Computed values

1. V₇N₉ [P6₃/mcm, hexagonal], spin-unpolarized: DFT (r2SCAN) volume 9.2 Å³ per atom